uncovered (0001) face of cobalt, surface Co atom (bonded to 9 Co, and to Si of the adsorbate; 0.1 Å below the adsorbate-free surface's top heavy atom) beside reacted Si2Cl6 (split into Cl3Si2 (on Co) and 3 × Cl (on Co)), coverage 1.19 per nm² by r2SCAN+rVV10 (remark: other products may be lower) → shortest bond length Co-Co 2.34 Å, longest bond length Co-Co 2.51 Å, bond length Co-Si (to the adsorbate) 2.15 Å